Computed values

Crystal	Space group	System	Method	Remark	Result
cubic Laves phase MgCu2	-	(100) face, terminated by a half layer of Cu over Mg	DFT-r2SCAN	-	outer atoms move out from slab middle (Cu) -0.18 Å
corundum (alumina)	-	pair made of Cl replacing O and Zr replacing Al	DFT-HSE06	Cl_O–Zr_Al(-1) has rearranged away from the named sites; the host may rearrange around Cl_O–Zr_Al(-1)	net spin moment (charge -1) 1 μB
BaVO2(SeO3)F	Pbca, No. 61	(100) face, terminated by O (out of BaO) over Se, O, 2 O, Ba (out of BaO), F, V, O, O, V, F and BaO	DFT-r2SCAN	-	tensile surface stress averaged over directions 0.3 N/m
Cs2GaH3P4O14	P2_1/c, No. 14	(001) face, terminated by O over H, from the bulk band edges	DFT-r2SCAN	-	ionization potential 6.07 eV
AgIn(Te0.9S0.1)2	I-42d, No. 122	statistically disordered mixed crystal	DFT-HSE06	-	theoretical band gap with spin-orbit coupling 0.82 eV; theoretical gap bowing 0.71 eV; bowing with spin-orbit coupling 0.64 eV
Ni2.25Pd0.75B	Pnma, No. 62	statistically disordered mixed crystal	DFT-r2SCAN	-	mean nearest neighbour distances (Ni–B) 2.03 Å; mean nearest neighbour distances (Pd–B) 2.16 Å
ilmenite-type TiSnO3	R-3, No. 148	-	r²SCAN+rVV10 with HSE06 band edges	-	p type limit above valence band 0.07 eV; n type limit below conduction band 0.43 eV
La4Ir2Ag	R-3m	-	r²SCAN+rVV10	-	states at Fermi level with spin-orbit coupling 0.73 per eV per atom